Calculated properties

[r²SCAN shifted to the HSE06 gap+SOC] LiBi3O4Cl2 (No. 38): optical absorption edge at 1 μm⁻¹ (direct transitions only) = 3.73 eV, calculated energy difference ΔE (absorption onset minus band gap) = 0.56 eV, optical absorption edge at 10 μm⁻¹ (direct transitions only) = 4.31 eV, α_direct at λ = 589 nm = 0.00 per μm, ideal solar cell efficiency for a 0.5 μm thick absorber with direct absorption only = 0.4 %
[r²SCAN shifted to the HSE06 gap] NbO2F (No. 19): optical absorption edge at 1 μm⁻¹ (direct transitions only) = 4.47 eV, calculated energy difference ΔE (absorption onset minus band gap) = 0.10 eV, optical absorption edge at 10 μm⁻¹ (direct transitions only) = 4.53 eV, α_direct at λ = 589 nm = 0.00 per μm, ideal solar cell efficiency for a 0.5 μm thick absorber with direct absorption only = 0.0 %
[r²SCAN shifted to the HSE06 gap] Cs2RbCaF5 (No. 71): optical absorption edge at 1 μm⁻¹ (direct transitions only) = 7.60 eV, calculated energy difference ΔE (absorption onset minus band gap) = 0.15 eV, optical absorption edge at 10 μm⁻¹ (direct transitions only) = 8.67 eV, α_direct at λ = 589 nm = 0.00 per μm, ideal solar cell efficiency for a 0.5 μm thick absorber with direct absorption only = 0.0 %
[r²SCAN shifted to the HSE06 gap] Ti9SnO20 (No. 12): optical absorption edge at 1 μm⁻¹ (direct transitions only) = 4.00 eV, calculated energy difference ΔE (absorption onset minus band gap) = 0.56 eV, optical absorption edge at 10 μm⁻¹ (direct transitions only) = 4.29 eV, α_direct at λ = 589 nm = 0.00 per μm, ideal solar cell efficiency for a 0.5 μm thick absorber with direct absorption only = 0.2 %
[r²SCAN+U shifted to the HSE06 gap] Na2LiUO4 (No. 139): optical absorption edge at 1 μm⁻¹ (direct transitions only) = 4.75 eV, calculated energy difference ΔE (absorption onset minus band gap) = 1.09 eV, optical absorption edge at 10 μm⁻¹ (direct transitions only) = 5.67 eV, α_direct at λ = 589 nm = 0.00 per μm, ideal solar cell efficiency for a 0.5 μm thick absorber with direct absorption only = 0.0 %
[r²SCAN shifted to the HSE06 gap] Ca2MgMnSe4 (P2/m): optical absorption edge at 1 μm⁻¹ (direct transitions only) = 3.48 eV, calculated energy difference ΔE (absorption onset minus band gap) = 0.62 eV, optical absorption edge at 10 μm⁻¹ (direct transitions only) = 4.27 eV, α_direct at λ = 589 nm = 0.00 per μm, ideal solar cell efficiency for a 0.5 μm thick absorber with direct absorption only = 2.0 %
[r²SCAN+rVV10 shifted to the HSE06 gap] C4H6ON2S2 (No. 2): optical absorption edge at 1 μm⁻¹ (direct transitions only) = 3.81 eV, calculated energy difference ΔE (absorption onset minus band gap) = 0.07 eV, optical absorption edge at 10 μm⁻¹ (direct transitions only) = 3.89 eV, α_direct at λ = 589 nm = 0.00 per μm, ideal solar cell efficiency for a 0.5 μm thick absorber with direct absorption only = 0.3 %
[r²SCAN+rVV10 shifted to the HSE06 gap] CrO3 (No. 26): optical absorption edge at 1 μm⁻¹ (direct transitions only) = 3.14 eV, calculated energy difference ΔE (absorption onset minus band gap) = 0.18 eV, optical absorption edge at 10 μm⁻¹ (direct transitions only) = 3.71 eV, α_direct at λ = 589 nm = 0.00 per μm, ideal solar cell efficiency for a 0.5 μm thick absorber with direct absorption only = 2.9 %